Computed values

| compound | symmetry | theory | calculated VBM–CBM gap [eV] |
|---|---|---|---|
| triclinic Ba2Zn2B6O13 | P-1, No. 2 | HSE | 6.0 |
| SrBiO2Br | Cmcm | HSE | 4.2 |